Compound  Space group  Method  Result
V3MoRh6 intermetallic  P2_1/m, No. 11  r²SCAN  mean V Bader volume 9.6 Å3; mean Mo Bader volume 13.4 Å3; mean Rh Bader volume 15.8 Å3
silver copper fluoride Ag2CuF6  P2_1/c, No. 14  r2SCAN+U  mean Ag Bader volume 16.1 Å3; mean Cu Bader volume 9.4 Å3; mean F Bader volume 14.8 Å3
La2Ir5Zn5 intermetallic  Pmmm, No. 47  r²SCAN  mean La Bader volume 20.4 Å3; mean Ir Bader volume 21.0 Å3; mean Zn Bader volume 12.4 Å3
Pd3PtIn2 intermetallic  Cmmm, No. 65  r²SCAN  mean Pd Bader volume 16.8 Å3; mean Pt Bader volume 18.9 Å3; mean In Bader volume 15.1 Å3